When GaCuPCl (Pmm2, orthorhombic) is calculated with PBE+D3(BJ), the calculated density is 4.044 g/cc, the average nearest-neighbor distance ⟨dNN⟩ is 2.349 Å, the cell parameter a is 3.894 Å, the unit-cell parameter b is 4.038 Å, the lattice constant c is 5.214 Å and the average of the 8 shortest interatomic distances from the Ga site is 2.647 Å.